Calculated properties

We ran rigid-ion Morse (force field) on trigonal BaAl₂Ti₂O₈ [P-3] and found that its incompressibility is 66 GPa.
We ran HSE06 on rhombohedral Cd₄HgS₂Se₃(11-20) surface [R3m] (slab thickness = 4.2 Å) and found that its electron affinity χ is 3.62 eV.
We ran HSE06 on Sr_Ca in monoclinic Ca₂YPt₉ [C2/m] (1-in-6 replacement) and found that its density of electronic states g(E) within roughly 0.4 eV on either side of the Fermi level is 0.488 states/eV per atom.
We ran HSE06 on tetragonal NiAlNO(101) surface [P4/nmm] (slab thickness = 15.6 Å) and found that its computed band gap is 0.00 eV.
When Cd_Cu in hexagonal Cu₃Sn [P6₃/mmc] (1-in-18 replacement) is calculated with r2SCAN, the cell parameter a is 5.587 angstrom, the c lattice constant is 4.300 angstrom, the ⟨d⟩ from the doped site to its 12 NNs is 2.802 angstrom and the volume change per atom is 3.274 %.
When monoclinic RbVCl₆ [C2/m] is calculated with PBEsol, the E_form is -1.30 eV/atom.
We ran vdW-DF-cx on Cu_Pb (q = 0) in triclinic CuPbAsO₄ [P-1] (supercell size: 28 atoms) and found that its net spin magnetic moment per cell is 1 Bohr magnetons and its highest spin magnetic moment among all atomic sites is 0.390 Bohr magnetons.
When hexagonal YNiIn(10-10) surface [P-62m] (slab thickness = 6.4 Å) is calculated with r2SCAN, the surface formation energy is 1.50 J/m².
When Ti_Hf (q = 0) in hexagonal HfTiN₂ [P6₃/mmc] (32-site supercell, all Δμ = 0 relative to the elemental phases) is calculated with r2SCAN (remark: doubtful), the ΔEf is 0.12 eV.
We ran HSE06 on a neutral C interstitial in HfN [P63/mmc] (36-atom cell, N-rich) (remark: doubtful: it includes the strain energy of another functional's geometry) and found that its ΔEf is 4.80 eV.
We ran PBEsol on As substituting for P in TaRhP [Pnma] (1 in 8) and found that its substitution energy is 1.11 eV.
When Ti6Ga2N [P4/mmm] is calculated with LDA, the density of electronic states g(E) within roughly 0.4 eV on either side of the Fermi level is 1.092 states/eV per atom.
We ran r2SCAN on hexagonal TaNb₃C₂N₂ [P-6m2] and found that its density of electronic states g(E) within roughly 0.2 eV on either side of the Fermi level is 0.392 states/eV per atom.
When Pb_As in monoclinic MgPd₇Sb₂As₂ [C2/m] (1-in-8 replacement) is calculated with r2SCAN, the density of electronic states g(E) within roughly 0.4 eV on either side of the Fermi level is 0.427 states/eV per atom.
We ran r2SCAN+rVV10 on Va_Ge (q = 0) in orthorhombic Ti₃Pt₃GeSi₂ [Imm2] (supercell size: 36 atoms) (remark: doubtful: the moment doesn't fit the electron count, so bands are partly filled on this k-mesh) and found that its net spin magnetic moment per cell is 0.889 Bohr magnetons and its highest spin magnetic moment among all atomic sites is 0.168 Bohr magnetons.
When orthorhombic Cu₃Ag₃Sn₂ [Pmm2] is calculated with SevenNet-0 (machine-learned potential), the average volume per atom is 17.0 Å^3/atom.
We ran optB88-vdW on Sc2IrCo3 [R-3m] and found that its density of electronic states g(E) within roughly 0.4 eV on either side of the Fermi level is 1.247 states/eV per atom.
We ran r2SCAN+rVV10 on Mg_Pt in rhombohedral PtTe [R-3m] (with 3.85% magnesium) (remark: doubtful: the k-mesh, or the interpolation on it, may be too coarse) and found that its density of electronic states g(E) within roughly 0.4 eV on either side of the Fermi level is 0.441 states/eV per atom.
When the (110) surface of ZrTiAg [P4/nmm] (9.8 Å film) is calculated with HSE06, the E_vac − EF is 3.99 eV.
When HP2-silicon(IV) sulfide [P2₁/c] is calculated with HISS, the computed largest spacing between adjacent energy levels near the Fermi level is 4.339 eV and the computed energy gap between occupied and unoccupied states is 4.339 eV.
We ran PBEsol on F substituting for O (next to 1 Fe and 3 Ti) in FeTi2O5 [Cmcm] (1 in 30) and found that its net spin magnetic moment per cell is 23 Bohr magnetons and its highest spin magnetic moment among all atomic sites is 3.373 Bohr magnetons.
We ran r2SCAN+SOC on orthorhombic CaRu₂Ga₃(110) surface [Cmcm] (slab thickness = 6.0 Å) (remark: doubtful: it includes the strain energy of another functional's geometry) and found that its surface formation energy is 1.41 J/m².
We ran HSE06 on tetragonal Ca₄GeTe₅ [I4] and found that its E_form is -1.45 eV/atom.
When a slab model of the (010) surface of Ti₂GaGe₃ (slab thickness of about 11 Å, indexed in the ordered cell, Ti atoms nearest the surface replaced with Hf) is calculated with SCAN+rVV10, the computed band gap is 0.00 eV.